Crystal, System, Method, Remark, Mean optical permittivity
monoclinic (P21/c) HfO2 with Sc on 6.25% of the cation sites and H on 3.12% of the anion sites, "stress-free, one quasi-random Hf30Sc2O62H2 cell", hybrid DFT (HSE06), not checked against measurements, 4.27